Relaxed structures from a DFT study of Ca on Hf's site next to F on O's site in HfO2 (P21/c)

They can include metastable forms and reference structures, such as a clean host or a free molecule. Learned potentials proposed many of the starting structures, and made any amorphous part.

A periodic cell (CaFHf47O95, charge -1), relaxed in HSE06:
144
Lattice="-4.2463 10.3485 -5.2284 4.2463 10.3485 5.2284 11.134 -5.1742 -5.2284" pbc="T T T"
Hf 7.739 7.584 -8.996
O 6.21 6.51 -8.043
O 6.59 3.812 -7.836
O 6.713 9.091 -7.735
O 8.517 1.715 -7.044
O 3.399 6.88 -7.049
F 8.586 6.964 -7.047
Hf 5.095 2.798 -6.76
Hf -0.003 7.988 -6.756
Hf 5.14 7.941 -6.744
Hf 7.335 0.211 -6.326
Ca 7.298 5.293 -6.3
Hf 2.21 5.389 -6.318
Hf 2.225 10.553 -6.312
Hf 7.346 10.563 -6.317
O 9.06 -0.879 -6.027
O 3.902 4.297 -6.031
O 9.216 4.287 -5.994
O 9.068 9.448 -6.023
O -1.187 9.49 -6.022
O 3.939 9.457 -6.023
O 10.911 -3.829 -5.379
O 5.761 1.28 -5.357
O 0.63 6.512 -5.352
O 5.769 11.677 -5.35
O 10.898 1.33 -5.341
O 10.914 6.541 -5.342
O 0.65 11.676 -5.339
O 10.9 11.697 -5.334
O 5.649 6.572 -5.248
O 6.126 3.741 -5.065
O 1.12 9.017 -5.115
O 6.28 9.036 -5.122
O 8.079 0.879 -4.435
O 2.919 6.028 -4.42
O -2.182 11.236 -4.395
O 2.961 11.21 -4.424
O 8.096 11.241 -4.445
O 8.143 6.114 -4.33
Hf 9.771 4.96 -4.153
Hf 9.782 -0.205 -4.137
Hf 4.676 4.971 -4.147
Hf -0.461 10.136 -4.134
Hf 4.687 10.116 -4.148
Hf 9.792 10.128 -4.131
Hf 9.802 15.303 -4.13
Hf 6.877 2.364 -3.701
Hf 12.032 2.381 -3.698
Hf 1.777 7.546 -3.706
Hf 6.895 7.519 -3.704
Hf 12.029 7.539 -3.693
Hf 1.786 12.706 -3.709
Hf 6.887 12.72 -3.708
Hf 12.004 12.739 -3.69
O 8.607 -1.689 -3.406
O 3.476 3.471 -3.391
O 8.597 3.458 -3.406
O -1.639 8.637 -3.419
O 3.496 8.627 -3.415
O 8.604 8.671 -3.384
O -1.632 13.815 -3.387
O 3.489 13.799 -3.423
O 8.535 13.856 -3.406
O 5.32 1.254 -2.726
O 10.455 1.254 -2.727
O 0.223 6.419 -2.74
O 5.323 6.417 -2.683
O 10.479 6.434 -2.711
O 0.188 11.62 -2.722
O 5.314 11.602 -2.735
O 10.444 11.565 -2.724
O 5.326 16.786 -2.731
O 5.809 -1.252 -2.502
O 0.68 3.919 -2.499
O 5.803 3.916 -2.474
O 10.927 3.909 -2.494
O 0.685 9.1 -2.511
O 5.797 9.098 -2.5
O 10.946 9.076 -2.504
O 0.705 14.286 -2.488
O 5.784 14.269 -2.501
O 2.517 1.715 -1.805
O 7.641 1.702 -1.804
O 12.786 1.704 -1.817
O 2.518 6.895 -1.809
O 7.622 6.907 -1.77
O 12.791 6.869 -1.826
O 7.632 12.043 -1.83
O 2.504 12.066 -1.814
O 2.519 17.261 -1.806
Hf -0.896 2.807 -1.547
Hf 4.234 2.806 -1.523
Hf 9.352 2.805 -1.531
Hf -0.884 7.982 -1.521
Hf 4.242 7.974 -1.527
Hf 9.353 7.97 -1.528
Hf 4.228 13.145 -1.53
Hf -0.781 13.217 -1.514
Hf 1.335 0.214 -1.091
Hf 1.337 5.403 -1.095
Hf 6.453 5.391 -1.075
Hf 11.583 5.387 -1.087
Hf 1.331 10.547 -1.074
Hf 6.459 10.558 -1.091
Hf 1.357 15.774 -1.068
O 3.042 4.296 -0.786
O 8.169 4.3 -0.795
O 13.3 4.291 -0.791
O 3.07 9.488 -0.809
O 8.171 9.468 -0.788
O 3.057 14.658 -0.81
O 4.88 6.508 -0.095
O 10.007 6.494 -0.111
O 4.893 11.677 -0.122
O 5.353 3.841 0.131
O 10.479 3.842 0.109
O 0.235 3.85 0.103
O 0.344 9.018 0.135
O 5.372 9.013 0.114
O 10.492 9 0.108
O 0.261 14.214 0.113
O 5.358 14.185 0.113
O 0.252 19.385 0.087
O 7.193 6.039 0.824
O 2.078 6.054 0.795
O 12.333 6.066 0.784
O 2.093 11.231 0.797
O 7.206 11.228 0.798
O 2.085 16.399 0.803
Hf 3.785 4.965 1.091
Hf 8.918 4.961 1.088
Hf 3.8 10.137 1.081
Hf 8.924 10.132 1.078
Hf 3.8 15.313 1.083
Hf 11.157 7.546 1.527
Hf 6.02 7.551 1.529
Hf 6.029 12.725 1.528
O 2.628 8.638 1.82
O 7.737 8.639 1.817
O 2.612 13.815 1.807
O 4.454 6.433 2.511
O 4.458 11.606 2.486
O 4.937 9.099 2.722
Hf 3.358 7.984 3.702

A periodic cell (CaFHf47O95, charge -1), relaxed in DD-r2SCAN (22% exact exchange):
144
Lattice="-4.2408 10.328 -5.2028 4.2408 10.328 5.2028 11.0645 -5.164 -5.2028" pbc="T T T"
Hf 7.673 7.57 -8.949
O 6.148 6.496 -7.996
O 6.54 3.808 -7.8
O 6.662 9.075 -7.701
O 8.439 1.735 -6.987
O 3.344 6.887 -6.996
F 8.502 6.978 -6.991
Hf 5.052 2.791 -6.725
Hf 5.093 7.924 -6.71
Hf -0.024 7.969 -6.721
Hf 7.278 0.209 -6.294
Ca 7.244 5.285 -6.274
Hf 2.177 5.375 -6.286
Hf 2.192 10.53 -6.281
Hf 7.287 10.539 -6.285
O 9.011 -0.856 -6.016
O 3.878 4.309 -6.018
O 9.177 4.315 -5.993
O 9.015 9.447 -6.008
O -1.187 9.492 -6.01
O 3.913 9.46 -6.01
O 10.834 -3.822 -5.346
O 5.709 1.28 -5.325
O 10.82 1.329 -5.309
O 0.604 6.501 -5.319
O 10.837 6.531 -5.309
O 0.622 11.655 -5.306
O 5.716 11.656 -5.318
O 10.822 11.674 -5.302
O 5.6 6.562 -5.22
O 1.104 8.997 -5.095
O 6.237 9.016 -5.1
O 6.087 3.733 -5.045
O 8.01 0.857 -4.394
O 2.878 5.997 -4.379
O -2.2 11.193 -4.352
O 2.917 11.167 -4.383
O 8.027 11.2 -4.404
O 8.071 6.079 -4.287
Hf 9.723 -0.202 -4.116
Hf 4.642 4.963 -4.126
Hf 9.712 4.955 -4.133
Hf -0.471 10.118 -4.111
Hf 4.65 10.101 -4.126
Hf 9.732 10.112 -4.109
Hf 9.743 15.277 -4.108
Hf 6.83 2.363 -3.683
Hf 11.96 2.379 -3.678
Hf 1.754 7.534 -3.687
Hf 6.845 7.509 -3.684
Hf 11.957 7.528 -3.674
Hf 1.762 12.684 -3.69
Hf 6.839 12.698 -3.688
Hf 11.934 12.716 -3.672
O 8.566 -1.704 -3.407
O 3.461 3.445 -3.391
O 8.561 3.429 -3.411
O -1.625 8.595 -3.422
O 3.48 8.59 -3.414
O 8.563 8.634 -3.383
O -1.623 13.768 -3.385
O 3.475 13.751 -3.424
O 8.496 13.808 -3.408
O 10.388 1.249 -2.706
O 5.278 1.25 -2.706
O 0.205 6.405 -2.719
O 5.28 6.403 -2.666
O 10.411 6.42 -2.694
O 10.377 11.542 -2.705
O 0.171 11.594 -2.702
O 5.271 11.577 -2.714
O 5.283 16.75 -2.711
O 5.777 -1.247 -2.494
O 0.674 3.913 -2.49
O 5.773 3.91 -2.466
O 10.871 3.904 -2.485
O 0.681 9.084 -2.503
O 5.766 9.082 -2.491
O 10.889 9.061 -2.495
O 5.753 14.243 -2.492
O 0.698 14.258 -2.481
O 2.482 1.733 -1.776
O 7.582 1.721 -1.775
O 12.704 1.719 -1.789
O 2.484 6.901 -1.781
O 12.707 6.877 -1.798
O 7.573 12.04 -1.801
O 2.47 12.063 -1.785
O 2.484 17.248 -1.776
O 7.562 6.915 -1.741
Hf -0.896 2.798 -1.537
Hf 4.209 2.797 -1.514
Hf 9.301 2.796 -1.523
Hf -0.885 7.965 -1.512
Hf 4.215 7.956 -1.517
Hf 9.302 7.952 -1.519
Hf 4.203 13.115 -1.521
Hf -0.783 13.186 -1.506
Hf 1.322 0.21 -1.085
Hf 1.323 5.389 -1.089
Hf 6.415 5.378 -1.07
Hf 11.52 5.373 -1.081
Hf 1.317 10.523 -1.069
Hf 6.421 10.535 -1.085
Hf 1.344 15.739 -1.063
O 3.037 4.308 -0.798
O 8.14 4.313 -0.81
O 13.245 4.303 -0.804
O 3.063 9.49 -0.822
O 8.141 9.47 -0.8
O 3.052 14.65 -0.824
O 4.847 6.497 -0.089
O 9.95 6.484 -0.105
O 4.861 11.657 -0.115
O 0.239 3.84 0.099
O 5.332 3.831 0.126
O 10.432 3.833 0.105
O 0.346 8.994 0.131
O 5.349 8.993 0.11
O 10.446 8.981 0.104
O 0.264 14.184 0.109
O 5.336 14.155 0.108
O 0.256 19.342 0.083
O 2.053 6.021 0.81
O 7.143 6.005 0.839
O 12.26 6.034 0.799
O 2.068 11.188 0.813
O 7.156 11.185 0.815
O 2.06 16.344 0.819
Hf 3.77 4.958 1.087
Hf 8.877 4.955 1.085
Hf 3.784 10.12 1.077
Hf 8.883 10.115 1.075
Hf 3.784 15.286 1.08
Hf 5.992 7.539 1.522
Hf 11.103 7.534 1.52
Hf 6 12.704 1.521
O 2.633 8.599 1.794
O 7.717 8.6 1.791
O 2.619 13.766 1.781
O 4.431 6.417 2.504
O 4.434 11.58 2.481
O 4.925 9.083 2.705
Hf 3.352 7.965 3.686

A periodic cell (CaFHf47O95, charge -1), relaxed in r2SCAN:
144
Lattice="-4.2421 10.3633 -5.2226 4.2421 10.3633 5.2226 11.0983 -5.1817 -5.2226" pbc="T T T"
Hf 7.703 7.591 -8.984
O 6.172 6.516 -8.027
O 6.571 3.821 -7.826
O 6.693 9.106 -7.728
O 8.471 1.741 -7.013
O 3.365 6.911 -7.02
F 8.535 7 -7.015
Hf 5.075 2.804 -6.749
Hf -0.011 8.002 -6.745
Hf 5.117 7.956 -6.733
Hf 7.303 0.214 -6.32
Ca 7.267 5.307 -6.296
Hf 2.191 5.399 -6.312
Hf 2.206 10.571 -6.306
Hf 7.312 10.579 -6.311
O 9.039 -0.859 -6.04
O 3.897 4.325 -6.044
O 9.201 4.326 -6.014
O -1.182 9.524 -6.034
O 3.93 9.492 -6.036
O 9.045 9.481 -6.034
O 10.864 -3.834 -5.368
O 5.728 1.286 -5.347
O 10.85 1.334 -5.331
O 0.61 6.524 -5.341
O 10.866 6.554 -5.331
O 0.629 11.695 -5.329
O 5.735 11.696 -5.341
O 10.853 11.716 -5.324
O 5.617 6.585 -5.241
O 6.113 3.747 -5.062
O 1.118 9.027 -5.112
O 6.263 9.046 -5.117
O 8.038 0.86 -4.408
O 2.893 6.018 -4.395
O -2.196 11.232 -4.368
O 2.933 11.206 -4.398
O 8.054 11.237 -4.418
O 8.096 6.098 -4.301
Hf 9.753 -0.208 -4.129
Hf 4.661 4.976 -4.139
Hf 9.741 4.966 -4.146
Hf -0.464 10.149 -4.125
Hf 4.67 10.13 -4.14
Hf 9.763 10.141 -4.123
Hf 9.774 15.324 -4.123
Hf 6.85 2.366 -3.698
Hf 11.991 2.382 -3.695
Hf 6.864 7.53 -3.699
Hf 11.988 7.549 -3.69
Hf 1.762 7.555 -3.704
Hf 1.771 12.722 -3.706
Hf 6.859 12.737 -3.705
Hf 11.965 12.756 -3.687
O 8.589 -1.711 -3.422
O 8.584 3.441 -3.425
O 3.473 3.456 -3.407
O -1.627 8.627 -3.435
O 3.492 8.619 -3.43
O 8.587 8.662 -3.4
O -1.623 13.816 -3.4
O 3.487 13.798 -3.439
O 8.52 13.855 -3.424
O 5.291 1.254 -2.719
O 10.413 1.253 -2.719
O 0.207 6.426 -2.732
O 5.293 6.424 -2.677
O 10.435 6.442 -2.706
O 0.173 11.633 -2.714
O 5.284 11.616 -2.727
O 10.401 11.581 -2.717
O 5.296 16.807 -2.724
O 5.798 -1.25 -2.501
O 0.684 3.927 -2.498
O 5.793 3.925 -2.474
O 10.903 3.918 -2.493
O 0.689 9.115 -2.51
O 5.787 9.113 -2.498
O 10.922 9.093 -2.502
O 0.708 14.308 -2.488
O 5.774 14.292 -2.5
O 2.493 1.738 -1.781
O 7.604 1.727 -1.78
O 12.737 1.726 -1.793
O 2.495 6.925 -1.786
O 12.741 6.901 -1.802
O 2.481 12.104 -1.79
O 7.594 12.082 -1.806
O 2.495 17.307 -1.782
O 7.584 6.939 -1.746
Hf -0.894 2.813 -1.541
Hf 4.223 2.812 -1.518
Hf 9.327 2.811 -1.526
Hf -0.882 7.997 -1.516
Hf 4.229 7.988 -1.521
Hf 9.328 7.984 -1.522
Hf -0.78 13.237 -1.51
Hf 4.217 13.165 -1.525
Hf 1.325 0.216 -1.091
Hf 1.326 5.412 -1.094
Hf 6.43 5.401 -1.075
Hf 11.546 5.397 -1.087
Hf 1.319 10.564 -1.074
Hf 6.435 10.576 -1.091
Hf 1.348 15.798 -1.068
O 3.044 4.323 -0.804
O 8.158 4.327 -0.815
O 13.275 4.318 -0.81
O 3.069 9.522 -0.827
O 8.159 9.503 -0.807
O 3.059 14.7 -0.829
O 4.855 6.52 -0.091
O 9.969 6.506 -0.108
O 4.868 11.697 -0.117
O 5.348 3.844 0.129
O 10.459 3.846 0.107
O 0.243 3.852 0.101
O 0.35 9.025 0.133
O 5.365 9.024 0.113
O 10.473 9.011 0.106
O 0.269 14.232 0.112
O 5.352 14.203 0.11
O 0.26 19.409 0.087
O 2.059 6.042 0.815
O 7.16 6.026 0.844
O 12.288 6.054 0.804
O 2.072 11.226 0.818
O 7.173 11.224 0.819
O 2.066 16.401 0.824
Hf 3.778 4.97 1.093
Hf 8.898 4.967 1.09
Hf 3.792 10.15 1.083
Hf 8.903 10.145 1.081
Hf 3.793 15.333 1.085
Hf 6.001 7.56 1.527
Hf 11.124 7.555 1.524
Hf 6.009 12.742 1.525
O 2.634 8.629 1.799
O 7.73 8.63 1.795
O 2.62 13.814 1.786
O 4.434 6.439 2.512
O 4.437 11.619 2.488
O 4.936 9.115 2.718
Hf 3.356 7.997 3.702
